Calculated properties

hexagonal CaIn2P2 (0001) with a cubic TiN (100) overlayer / r2SCAN+rVV10 / smallest cross-interface atomic separation: 2.36 Å / interface dipole barrier: -1.71 eV
monoclinic CaGa4O7 (20-1) with a cubic HoHg (111) overlayer / r2SCAN+rVV10 / smallest cross-interface atomic separation: 2.16 Å / interface dipole barrier: -0.347 eV
tetragonal HgCdTe2 (100) [zincblende (110)] with a cubic RbGeI3 (110) overlayer / r2SCAN+rVV10 / work of separation (WoS): 0.312 J m-2 / smallest cross-interface atomic separation: 2.71 Å / interface dipole barrier: 0.495 eV
cubic InP (110) with an orthorhombic Sc2Te3 (001) overlayer / r2SCAN+rVV10 / work of separation (WoS): 1.00 J m-2 / smallest cross-interface atomic separation: 2.78 Å / interface dipole barrier: -0.0160 eV